DFT results

According to r2SCAN+D3(BJ), C5H6N2O5 in P-1 has a longest distance from C to its first shell of neighbours of 1.498 Å.

At the HSE06+D3 level, CH3Cl in Cmc21 (at a pressure of 4.5 GPa) shows a longest distance from C to its first shell of neighbours of 1.084 Å and a change in volume of -23.77 %.

According to HSE06+D3, C6H2F4O2 in P21/c (at a pressure of 2 GPa) has a longest distance from C to its first shell of neighbours of 1.383 Å and a change in volume of -9.824 %.

At the DFT-PBEsol level, FeY2C2 in C2/m ((001) in-plane biaxial strain of +1.5%) shows a longest distance from C to its first shell of neighbours of 1.874 Å and a strain normal to the (001) plane of -0.903 %.

At the DFT-r2SCAN level, Si4CSn3 in Cm (at 1.5 GPa) shows a longest distance from C to its first shell of neighbours of 2.191 Å and a change in volume of -1.960 %.

At the HSE06+D3 level, C20H14N4 in P-1 (at a pressure of 3 GPa) shows a longest distance from C to its first shell of neighbours of 1.431 Å and a change in volume of -15.34 %.

At the HSE06+D3 level, monoclinic benzene (C6H6) ((001) in-plane biaxial strain of +3%) shows a longest distance from C to its first shell of neighbours of 1.084 Å and a strain normal to the (001) plane of -3.302 %.

At the HSE06+D3 level, C6H14N4O6 in P21/c (+1.5% biaxial strain in the (100) plane) shows a longest distance from C to its first shell of neighbours of 1.338 Å and a strain normal to the (100) plane of -1.914 %.

According to r2SCAN+D3(BJ), C3H6N8 in P-1 (at a pressure of 2 GPa) has a longest distance from C to its first shell of neighbours of 1.386 Å and a change in volume of -7.068 %.

According to DFT-r2SCAN, Al4CO4 in Cmc21 ([001] axis strained uniaxially by +1.5%) has a longest distance from C to its first shell of neighbours of 1.958 Å and a mean transverse strain of -0.433 %.

At the r2SCAN+D3(BJ) level, C26H10N4 in P-1 (at a pressure of 8 GPa) shows a longest distance from C to its first shell of neighbours of 1.441 Å and a change in volume of -24.12 %.

According to DFT-r2SCAN, MoTaTi2C3 in P-1 ((010) in-plane biaxial strain of +1%) has a longest distance from C to its first shell of neighbours of 2.248 Å and a strain normal to the (010) plane of -0.661 %.

At the r2SCAN+D3(BJ) level, C8H7BrO2 in P-1 (-1% biaxial strain in the (001) plane) shows a longest distance from C to its first shell of neighbours of 1.466 Å and a strain normal to the (001) plane of 0.954 %.

At the HSE06+D3 level, C2HgN2Se2 in C2/m (at 0.5 GPa) shows a longest distance from C to its first shell of neighbours of 1.163 Å and a change in volume of -4.985 %.

According to HSE06+D3, C34H16 in P21/c ((001) in-plane biaxial strain of -0.75%) has a longest distance from C to its first shell of neighbours of 1.457 Å.

At the HSE06+D3 level, C6H12Se2 in P-1 (at a pressure of 1.5 GPa) shows a longest distance from C to its first shell of neighbours of 1.485 Å and a change in volume of -12.09 %.

At the HSE06+D3 level, C2Cl4N3P in Cmcm ((010) in-plane biaxial strain of -1.5%) shows a longest distance from C to its first shell of neighbours of 1.331 Å and a strain normal to the (010) plane of 0.955 %.

According to HSE06+D3, CH3N3O2S in P-1 ([001] axis strained uniaxially by +1%) has a longest distance from C to its first shell of neighbours of 1.090 Å and a mean transverse strain of -0.710 %.

According to HSE06+D3, C6F4I2 in P21/c (at a pressure of 2 GPa) has a longest distance from C to its first shell of neighbours of 1.382 Å and a change in volume of -14.42 %.

At the rVV10 level, C24H16F4I2N2 in P-1 shows a longest distance from C to its first shell of neighbours of 1.510 Å.

According to r2SCAN+D3(BJ), C26H16 in P-1 (at a pressure of 0.5 GPa) has a longest distance from C to its first shell of neighbours of 1.455 Å.

According to HSE06+D3, C4H5N3O2 in P1 ([010] axis strained uniaxially by -1%) has a longest distance from C to its first shell of neighbours of 1.411 Å and a mean transverse strain of 0.149 %.

According to DFT-r2SCAN, MoWC in Pca21 ([001] axis strained uniaxially by -0.8%) has a longest distance from C to its first shell of neighbours of 2.131 Å and a mean transverse strain of 0.240 %.

At the HSE06+D3 level, C18H12F4 in P-1 ([010] axis strained uniaxially by -1%) shows a longest distance from C to its first shell of neighbours of 1.449 Å and a mean transverse strain of 0.539 %.

According to r2SCAN+D3(BJ), C8H5ClN4 in P-1 ((001) in-plane biaxial strain of -0.5%) has a longest distance from C to its first shell of neighbours of 1.472 Å and a strain normal to the (001) plane of 0.414 %.

According to HSE06+D3, CH5NO2 in Pc (at a pressure of 1 GPa) has a longest distance from C to its first shell of neighbours of 1.103 Å and a change in volume of -5.045 %.

At the HSE06+D3 level, C4H6Cl10Ge4 in P-1 ([010] axis strained uniaxially by +1%) shows a longest distance from C to its first shell of neighbours of 1.097 Å and a mean transverse strain of -0.625 %.

According to r2SCAN+D3(BJ), C32H16O6 in P21/c (at a pressure of 3 GPa) has a longest distance from C to its first shell of neighbours of 1.466 Å and a change in volume of -13.12 %.

At the DFT-r2SCAN level, NbHf3CN2 in Imm2 ([001] axis strained uniaxially by -0.5%) shows a longest distance from C to its first shell of neighbours of 2.280 Å and a mean transverse strain of 0.113 %.

At the HSE06+D3 level, CIF3 in Cmc21 ((010) in-plane biaxial strain of +1.5%) shows a longest distance from C to its first shell of neighbours of 1.335 Å and a strain normal to the (010) plane of -0.634 %.

According to rVV10, C6H9N3S2 in P21 (+1.5% biaxial strain in the (001) plane) has a longest distance from C to its first shell of neighbours of 1.694 Å and a strain normal to the (001) plane of -0.235 %.

According to rVV10, C8H14O4 in P1 has a longest distance from C to its first shell of neighbours of 1.542 Å.